Computed values

We ran r2SCAN on an O atom (neighbours Zn at 1.90 Å (which has 4 O), Zn at 1.92 Å (4 O), Zn at 1.96 Å (4 O), Zn at 2.34 Å (4 O); 2.35 Å from the defect) at an O vacancy (charge 0; the missing O was bonded to 1 Ga and 3 Zn; nearest metals Zn at 1.5 Å, Ga at 1.6 Å, Zn at 2.0 Å, Zn at 2.7 Å and Zn at 3.5 Å) in amorphous In-Ga-Zn oxide (In:Ga:Zn = 1:3:6) (remark: such values missed their lab check; a learned potential made the glass) and found that its ¹⁷O C_Q is 1.66 MHz and its asymmetry parameter η of the electric field gradient tensor is 0.52.

When an O atom (bonded to 2 In and 1 Ga; 3.82 Å from the defect) at interstitial H (charge +1; as a hydroxyl; nearest metals Zn at 2.4 Å, In at 2.7 Å, In at 2.7 Å, Zn at 2.9 Å and Zn at 3.0 Å) in amorphous multicomponent oxide with In, Ga and Zn cations in a mole ratio of 2:1:3 is calculated with HSE06 on r2SCAN geometries (remark: such values missed their lab check; a learned potential made the glass), the ¹⁷O C_Q is 5.11 MHz.

When an O atom (bonded to 3 Ga; 3.15 Å from the defect) at an O vacancy holding two H (charge +2; as one H on metal and a hydroxyl; the missing O was bonded to 3 Ga; nearest metals Ga at 1.8 Å, Ga at 1.9 Å, Ga at 2.3 Å, Ga at 3.0 Å and Ga at 3.7 Å) in amorphous Ga2O3 is calculated with HSE06 on r2SCAN geometries (remark: such values missed their lab check; a learned potential made the glass), the ¹⁷O C_Q is 4.81 MHz.

We ran r2SCAN with semicore states on an O atom (bonded to 4 In at 2.09 to 2.41 Å) in a-In-Ga-O (cation ratio In:Ga = 3:1) (pristine, quenched model 8) (remark: such values missed their lab check; a learned potential made the glass; the sign means little, as η is near 1) and found that its ¹⁷O C_Q is 3.01 MHz.

When an O atom (bonded to 2 In, 1 Ga and 1 Zn; 3.03 Å from the defect) at interstitial H (charge -1; as H on metal; nearest metals In at 1.8 Å, In at 2.1 Å, Zn at 3.0 Å, In at 3.1 Å and In at 3.4 Å) in amorphous multicomponent oxide with In, Ga and Zn cations in a mole ratio of 4:1:1 is calculated with r2SCAN (remark: such values missed their lab check; a learned potential made the glass; usually not the lowest form at this charge), the ¹⁷O C_Q is 3.58 MHz and the asymmetry parameter η of the electric field gradient tensor is 0.62.

When an O atom (bonded to 2 Ga; 2.83 Å from the defect) at an O vacancy holding one H (charge -1; as H on metal; the missing O was bonded to 1 In and 2 Ga; nearest metals Ga at 1.8 Å, In at 2.1 Å, Ga at 2.1 Å, Ga at 3.4 Å and Ga at 3.6 Å) in a-In-Ga-O (cation ratio In:Ga = 1:5) is calculated with r2SCAN (remark: such values missed their lab check; a learned potential made the glass; metals trap two of the electrons, and in HSE06 such forms are almost never as stable as charge +1), the ¹⁷O C_Q is -4.98 MHz and the asymmetry parameter η of the electric field gradient tensor is 0.74.

When an O atom (bonded to 2 In and 1 Ga; 2.57 Å from the defect) at interstitial H (charge +1; as a hydroxyl; nearest metals Ga at 2.3 Å, Ga at 2.7 Å, In at 2.7 Å, Ga at 2.8 Å and Ga at 2.9 Å) in a-In-Ga-O (cation ratio In:Ga = 1:2) is calculated with r2SCAN (remark: such values missed their lab check; a learned potential made the glass; includes a lasting rearrangement of the glass), the ¹⁷O C_Q is 5.30 MHz and the asymmetry parameter η of the electric field gradient tensor is 0.51.

We ran LAK on r2SCAN geometries on an O atom (bonded to 2 In and 1 Zn; 1.75 Å from the defect) at interstitial H (charge +1; as a hydroxyl; nearest metals Zn at 2.4 Å, In at 2.6 Å, Zn at 2.7 Å, In at 2.7 Å and In at 2.8 Å) in a-In-Zn-O (cation ratio In:Zn = 5:1) (remark: such values missed their lab check; a learned potential made the glass) and found that its ¹⁷O C_Q is -3.30 MHz.

When an O atom (bonded to 3 Ga at 1.85 to 2.06 Å) (the higher in coupling of 2 such) in a-Ga-Zn-O (cation ratio Ga:Zn = 5:1) (pristine, quenched model 6) is calculated with r2SCAN with semicore states (remark: such values missed their lab check; a learned potential made the glass), the ¹⁷O C_Q is 5.96 MHz.

We ran r2SCAN with semicore states on an O atom (bonded to 4 In at 2.08 to 2.36 Å) in amorphous multicomponent oxide with In, Ga and Zn cations in a mole ratio of 10:1:1 (pristine, quenched model 5) (remark: such values missed their lab check; a learned potential made the glass) and found that its ¹⁷O C_Q is 3.41 MHz.

When an O atom (bonded to 2 In and 2 Zn; 2.80 Å from the defect) at an O vacancy (charge 0; the missing O was bonded to 3 In and 1 Zn; nearest metals In at 1.6 Å, In at 2.1 Å, In at 2.4 Å, Zn at 2.7 Å and In at 3.7 Å) in a-In-Zn-O (cation ratio In:Zn = 2:1) is calculated with LAK on r2SCAN geometries (remark: such values missed their lab check; a learned potential made the glass; it may ionize in a larger cell), the ¹⁷O C_Q is 2.31 MHz.

When an O atom (bonded to 1 In and 2 Ga; 3.91 Å from the defect) at interstitial H (charge -1; as H on metal; nearest metals Ga at 1.6 Å, In at 2.1 Å, In at 2.6 Å, In at 3.2 Å and In at 3.5 Å) in amorphous In-Ga oxide (In:Ga = 2:1) is calculated with HSE06 on r2SCAN geometries (remark: such values missed their lab check; a learned potential made the glass; usually not the lowest form at this charge), the ¹⁷O C_Q is 3.92 MHz.

When an O atom (bonded to 3 Ga at 1.88 to 1.93 Å) in amorphous Ga-Zn oxide (Ga:Zn = 2:1) (defect-free, quenched sample 5) is calculated with LAK on r2SCAN geometries (remark: such values missed their lab check; a learned potential made the glass), the ¹⁷O C_Q is 5.84 MHz.

When an O atom (bonded to 3 In and 1 Zn; to 3 In and 2 Zn without the defect; 3.27 Å from the defect) at interstitial H (charge -1; as H on metal; nearest metals Zn at 1.7 Å, In at 2.0 Å, Zn at 2.7 Å, In at 2.8 Å and Zn at 2.9 Å) in amorphous In-Zn oxide (In:Zn = 1:2) is calculated with r2SCAN (remark: such values missed their lab check; a learned potential made the glass; usually not the lowest form at this charge; includes a lasting rearrangement of the glass), the ¹⁷O C_Q is 2.35 MHz and the asymmetry parameter η of the electric field gradient tensor is 0.20.

We ran LAK on r2SCAN geometries on an O atom (bonded to 1 In and 3 Zn; 3.49 Å from the defect) at an O vacancy holding one H (charge +1; as H on metal; the missing O was bonded to 2 In and 2 Zn; nearest metals Zn at 2.0 Å, In at 2.2 Å, Zn at 2.3 Å, In at 2.4 Å and In at 2.8 Å) in amorphous In-Zn oxide (In:Zn = 1:5) (remark: such values missed their lab check; a learned potential made the glass) and found that its ¹⁷O C_Q is 3.01 MHz.

When an O atom (bonded to 4 In; 3.42 Å from the defect) at interstitial H (charge +1; as a hydroxyl; nearest metals In at 2.6 Å, In at 2.6 Å, In at 2.6 Å, In at 2.7 Å and In at 2.8 Å) in amorphous In2O3 is calculated with r2SCAN (remark: such values missed their lab check; a learned potential made the glass), the ¹⁷O C_Q is 1.27 MHz and the asymmetry parameter η of the electric field gradient tensor is 0.59.

We ran r2SCAN on an O atom (bonded to 2 In and 2 Zn; 3.63 Å from the defect) at an O vacancy holding one H (charge -1; as H on metal; the missing O was bonded to 2 In and 1 Ga; nearest metals Ga at 1.6 Å, In at 1.7 Å, In at 2.4 Å, Zn at 3.3 Å and Zn at 3.7 Å) in amorphous multicomponent oxide with In, Ga and Zn cations in a mole ratio of 5:1:6 (remark: such values missed their lab check; a learned potential made the glass; it may ionize in a larger cell; metals trap two of the electrons, and in HSE06 such forms are almost never as stable as charge +1) and found that its ¹⁷O C_Q is 4.34 MHz and its asymmetry parameter η of the electric field gradient tensor is 0.47.

We ran LAK on r2SCAN geometries on an O atom (bonded to 4 In; to 4 In and 1 Zn without the defect; 3.00 Å from the defect) at an O vacancy holding one H (charge -1; as H on metal; the missing O was bonded to 2 In and 2 Zn; nearest metals In at 1.6 Å, In at 2.0 Å, Zn at 2.1 Å, Zn at 3.2 Å and Zn at 3.5 Å) in amorphous multicomponent oxide with In, Ga and Zn cations in a mole ratio of 5:1:3 (remark: such values missed their lab check; a learned potential made the glass; metals trap two of the electrons, and in HSE06 such forms are almost never as stable as charge +1) and found that its ¹⁷O C_Q is -2.32 MHz.

We ran r2SCAN on an O atom (bonded to 2 In and 1 Zn; 2.96 Å from the defect) at an O vacancy holding one H (charge +1; as H on metal; the missing O was bonded to 3 In and 1 Zn; nearest metals In at 2.1 Å, In at 2.2 Å, Zn at 2.6 Å, In at 2.7 Å and Zn at 2.9 Å) in amorphous In-Ga-Zn oxide (In:Ga:Zn = 3:1:1) (remark: such values missed their lab check; a learned potential made the glass) and found that its ¹⁷O C_Q is 4.46 MHz and its asymmetry parameter η of the electric field gradient tensor is 0.81.

When an O atom (bonded to 1 Ga and 3 Zn at 1.85 to 2.13 Å) in a-Ga-Zn-O (cation ratio Ga:Zn = 1:2) (pristine, quenched model 5) is calculated with r2SCAN with semicore states (remark: such values missed their lab check; a learned potential made the glass; the sign means little, as η is near 1), the ¹⁷O C_Q is 2.74 MHz.

When an O atom (bonded to 1 In, 1 Ga and 1 Zn; 3.72 Å from the defect) at an O vacancy (charge 0; the missing O was bonded to 3 In and 1 Zn; nearest metals In at 1.8 Å, Zn at 2.1 Å, In at 2.3 Å, In at 2.3 Å and Ga at 3.3 Å) in amorphous In-Ga-Zn oxide (In:Ga:Zn = 2:1:1) is calculated with LAK on r2SCAN geometries (remark: such values missed their lab check; a learned potential made the glass), the ¹⁷O C_Q is 4.51 MHz.

We ran LAK on r2SCAN geometries on an O atom (bonded to 2 In, 1 Ga and 1 Zn; 3.61 Å from the defect) at interstitial H (charge +1; as a hydroxyl; nearest metals In at 2.6 Å, Zn at 2.7 Å, In at 2.7 Å, Ga at 2.7 Å and In at 3.0 Å) in amorphous multicomponent oxide with In, Ga and Zn cations in a mole ratio of 2:1:2 (remark: such values missed their lab check; a learned potential made the glass) and found that its ¹⁷O C_Q is -3.14 MHz.

When an O atom (bonded to 3 In and 1 Zn; 3.96 Å from the defect) at interstitial H (charge -1; as H on metal; nearest metals Zn at 1.7 Å, In at 1.9 Å, In at 2.2 Å, In at 2.8 Å and In at 3.2 Å) in amorphous In-Ga-Zn oxide (In:Ga:Zn = 3:1:2) is calculated with LAK on r2SCAN geometries (remark: such values missed their lab check; a learned potential made the glass; usually not the lowest form at this charge), the ¹⁷O C_Q is 2.36 MHz.

When an O atom (bonded to 1 In, 1 Ga and 2 Zn; 3.54 Å from the defect) at an O vacancy holding two H (charge +2; as one H on metal and a hydroxyl; the missing O was bonded to 2 In and 2 Zn; nearest metals In at 1.9 Å, Zn at 2.1 Å, Zn at 2.2 Å, Ga at 3.1 Å and In at 3.2 Å) in amorphous multicomponent oxide with In, Ga and Zn cations in a mole ratio of 1:1:4 is calculated with HSE06 on r2SCAN geometries (remark: such values missed their lab check; a learned potential made the glass), the ¹⁷O C_Q is 2.07 MHz.